trigonal cesium tellurite (P321) | r2SCAN | ΔE_f: -1.61 eV atom⁻¹
orthorhombic lithium nickel vanadate (Imma), temperature: 300 | Boltzmann equation in PET-OMat, on a structure that the potential relaxed and DFT didn't (remark: without scattering by spins) | lattice thermal conductivity along the b axis at 300 K from the Boltzmann transport equation with a machine-learning potential: 4.69 W/m·K | lattice thermal conductivity κ_L in the c direction at 300 K from the phonon BTE with a machine learning interatomic potential: 6.07 W/m·K
rhombohedral PdPbF₆ (R3̄) | r2SCAN | calculated energy band gap: 2.02 eV
rhombohedral Nb₃ZrO₆ (R3̄) | r2SCAN | bulk modulus: 147 GPa